According to HSE06, selenium incorporated on the carbon sublattice (Se_C) in GaV2C [P6_3/mmc, hexagonal] (1 out of 8) (remark: doubtful: it includes the strain energy of another functional's geometry) has a substitution energy of 4.27 eV. According to r2SCAN+rVV10, chromium incorporated on the tungsten sublattice (Cr_W) in Ti2WSiC4 [P3m1, trigonal] (1 out of 4) has a substitution energy of -0.79 eV. According to r2SCAN+rVV10+SOC, beryllium incorporated on the aluminum sublattice (Be_Al) in Al2Ru [Fddd, orthorhombic] (1 out of 32) has a substitution energy of 1.05 eV. According to r2SCAN+rVV10, Se substituting for N in Ti2AlN [P63/mmc] (1 in 8) has a substitution energy of 5.11 eV. At the r2SCAN level, F substituting for O (site 1 of 11) in Magnéli phase Ti6O11 [P-1] (1 in 22) shows a substitution energy of 0.37 eV. At the SevenNet-l3i5 (machine-learned potential) level, lutetium incorporated on the calcium sublattice (Lu_Ca) in ilmenite-type SnCaO3 (1 out of 8) shows a substitution energy of -1.02 eV. According to r2SCAN, O substituting for N in MgZr3N [Pmmm] (1 in 6) has a substitution energy of -1.55 eV. According to AM05, silver incorporated on the palladium sublattice (Ag_Pd) in PdNb2 [P4/nmm, tetragonal] (1 out of 8) (remark: doubtful: it includes the strain energy of another functional's geometry) has a substitution energy of 1.00 eV. According to r2SCAN, silver incorporated on the gold sublattice (Ag_Au) in Au2Sr3 [R-3, rhombohedral] (1 out of 12) has a substitution energy of 1.16 eV. According to rMS-RPBEl, silver incorporated on the aluminum sublattice (Ag_Al) (site 1 of 2) in D022 Al3Nb [I4/mmm, tetragonal] (1 out of 27) (remark: doubtful: it includes the strain energy of another functional's geometry) has a substitution energy of 1.31 eV. At the MS-B86bl level, lanthanum incorporated on the hafnium sublattice (La_Hf) in HfCo2Si2 [I4/mmm, tetragonal] (1 out of 5) (remark: doubtful: it includes the strain energy of another functional's geometry) shows a substitution energy of 0.89 eV. According to PBEsol, N substituting for O in KLi3Ta4O12 [Im-3] (1 in 24) has a substitution energy of 5.35 eV.